Computed values

Crystal  Space group  Functional  Result
ThK2I2Br4  #139  r2SCAN+rVV10  hole effective mass in the ab plane 3.0 m_0; c-axis hole mass mh,c 0.70 m_0
TlPHS3  #12  DFT (r2SCAN)  valence-band hole effective mass at an angle of 20° to the reciprocal axis c* 0.82 m_0; hole effective mass mh* at 20° from [100] 1.3 m_0; b-axis hole mass mh,b 1.4 m_0
GaF2  #15  DFT (r2SCAN)  mh at 6° to [001] 0.93 m_0; b-axis hole mass mh,b 2.1 m_0; effective hole mass along a direction tilted 6° from the normal to the b–c plane 12 m_0
C6H13Cl2NO2PtS  #2  r2SCAN+rVV10  effective mass of holes at an angle of 10° to [110] 6.8 m_0; effective mass of holes at an angle of 19° to [1−10] 12 m_0; valence-band hole effective mass at an angle of 16° to the reciprocal axis c* 32 m_0
ReO2F3  #14  r2SCAN+rVV10  b-axis hole mass mh,b 22 m_0; effective mass of holes at an angle of 20° to [101] 30 m_0; effective mass of holes at an angle of 23° to [10−1] 38 m_0
Nb2SrS4  #57  DFT (r2SCAN)  b-axis hole mass mh,b 0.41 m_0; effective hole mass parallel to a 0.75 m_0; c-axis hole mass mh,c 0.81 m_0
NbRb2O2F3  #62  DFT (r2SCAN)  b-axis hole mass mh,b 2.8 m_0
M-type TaGdO4  -  DFT (r2SCAN)  valence-band hole effective mass at an angle of 7° to the reciprocal axis c* 1.2 m_0; hole effective mass mh* at 7° from [100] 3.1 m_0; b-axis hole mass mh,b 6.3 m_0
RbTaP2O8  #12  DFT (r2SCAN)  effective mass of holes at an angle of 15° to [10−1] 3.0 m_0; b-axis hole mass mh,b 3.1 m_0; effective mass of holes at an angle of 13° to [101] 26 m_0
C16H16O5  #4  r2SCAN+rVV10  mh at 2° to [001] 8.0 m_0; effective hole mass along a direction tilted 2° from the normal to the b–c plane 16 m_0; b-axis hole mass mh,b 20 m_0
CaMg2N2  P-3m1  DFT (r2SCAN)  hole effective mass in the ab plane 2.0 m_0; c-axis hole mass mh,c 0.68 m_0
Y2TbK3S6  #12  r2SCAN+rVV10  b-axis hole mass mh,b 0.65 m_0; effective hole mass parallel to a 0.66 m_0; hole effective mass perpendicular to the ab plane 3.7 m_0
Ac2NdK3Se6  #12  r2SCAN+rVV10  effective mass of holes at an angle of 23° to [101] 1.1 m_0; b-axis hole mass mh,b 1.2 m_0; effective mass of holes at an angle of 18° to [10−1] 2.9 m_0
ZnSrOTe  #186  DFT (r2SCAN)  hole effective mass in the ab plane 0.50 m_0; c-axis hole mass mh,c 4.4 m_0
Tl3HoSc2Se6  C2/m  r2SCAN+rVV10  hole effective mass perpendicular to the ab plane 0.14 m_0; effective hole mass parallel to a 0.49 m_0; b-axis hole mass mh,b 0.50 m_0
PaOBr  #12  r2SCAN+rVV10  b-axis hole mass mh,b 8.0 m_0; effective hole mass parallel to a 10 m_0